{"compound": "amorphous InGaZnO4 of low density (5.24 g/cm³)", "system": "Ga atom (bonded to 4 O; 2.49 Å from the defect) at interstitial H (charge -1; as H on metal; nearest metals Ga at 1.6 Å, Ga at 2.5 Å, In at 2.7 Å, Ga at 3.2 Å and Ga at 3.8 Å)", "method": "LAK on r²SCAN geometries", "remark": "such values missed their lab check; a learned potential made the glass; usually not the lowest form at this charge", "⁷¹Ga quadrupolar coupling constant C_Q [MHz]": 14.0}